Calculated properties

We ran r2SCAN on a sheet of CdSn5O6 (biaxial in-plane strain ε = -0.8%) and found that its mean distance to the nearest neighbour is 2.162 Å, its height between the outermost atoms is 2.397 Å, its shortest distance from Cd to its first shell of neighbours is 2.173 Å and its longest distance from Cd to its first shell of neighbours is 2.219 Å.
When Y2Zn2Pb (space group No. 127) is calculated with vdW-DF-cx (remark: doubtful: it includes the strain energy of another functional's geometry), the energy of formation is -0.5 eV/atom.
When Cr3Ni (space group No. 223) (under biaxial strain of +1% in the (001) plane, other dimensions fixed) is calculated with MEAM (force field), the energy relative to the unstrained cell is 3.787 meV/atom and the mean in-plane stress, positive in tension is 4.870 GPa.
We ran optB88-vdW on HfVO4 (space group No. 12) (remark: doubtful: it includes the strain energy of another functional's geometry) and found that its energy of formation is -3.2 eV/atom.
When Nb7Ni6 (space group No. 166) (external pressure of 5 GPa) is calculated with r2SCAN, the density of states within about 0.4 eV of the Fermi level is 0.956 states/eV per atom.
When Ba2VInAl2S8 (space group P-42m) (on the lattice of Sr2VInAl2S8) is calculated with PBEsol, the net moment is 0.1 μB/atom.
We ran HSE06 on half-Heusler ErPdBi and found that its net moment is 1.0 μB/atom.
We ran PET-OMAD-S+D3(BJ) (machine-learned potential) on ScI3 (space group No. 176) (P63 before optimization) (remark: doubtful: it relaxed to a cell whose proportions differ from the given one's by over 8%) and found that its volume is 35 Å³/atom.
We ran sX-LDA on K5PtAgO2 (space group No. 123) and found that its computed smallest direct gap is 0.788 eV.
We ran PBEsol on FeCo4Pt (space group F-43m) and found that its net moment is 1.7 μB/atom.
We ran HISS on FePt2Ni (space group No. 123) and found that its density of states within about 0.2 eV of the Fermi level is 0.201 states/eV per atom, its spin polarisation near the Fermi level is -27.85 % and its largest spin moment on one atom is 3.759 μB.
Experimentally, Ga2O3 (C2/m) has a band gap of 4.9 eV (direct). We ran AM05 on Ga2O3 (space group No. 194) and found that its computed band gap is 2.0 eV.
We ran r2SCAN on Sc3IrO6 (space group No. 148) and found that its volume is 12 Å³/atom.
We ran HSE03 on Mg6OsS6O2 (space group No. 139) and found that its net moment is 0.1 μB/atom.
When Li8SF6 (space group No. 148) is calculated with r2SCAN, the energy of formation is -2.8 eV/atom.
When a sheet of InF is calculated with LDA, the ionization energy is 4.8 eV.